Computed values

According to r2SCAN+rVV10, Cs3ScCl6 in C2/c has an avg. Bader vol. (Cs) of 37.6 Å^3, an avg. Bader vol. (Sc) of 9.6 Å^3 and an avg. Bader vol. (Cl) of 33.4 Å^3.
According to r2SCAN meta-GGA, Ba7Tl3O2 in Cmmm has an avg. Bader vol. (Ba) of 30.2 Å^3, an avg. Bader vol. (Tl) of 51.7 Å^3 and an avg. Bader vol. (O) of 16.6 Å^3.
At the r2SCAN meta-GGA level, Cu7Al in Fm-3m, cubic shows an avg. Bader vol. (Cu) of 12.4 Å^3 and an avg. Bader vol. (Al) of 7.1 Å^3.
At the r2SCAN+rVV10 level, C5H6N3Br in P-1, triclinic shows an avg. Bader vol. (C) of 8.5 Å^3, an avg. Bader vol. (H) of 5.9 Å^3, an avg. Bader vol. (N) of 15.2 Å^3 and an avg. Bader vol. (Br) of 35.6 Å^3.